DFT results

With r²SCAN, we obtain for Fe3HV3 (space group P4/mmm) a largest atomic magnetic moment of 2.88 μB, a μ0M of 0.87 T, a magnitude of the spin polarization at the Fermi level of 4 % and a ferromagnetic stabilization energy relative to the lowest competing magnetic order of 136 meV per magnetic atom.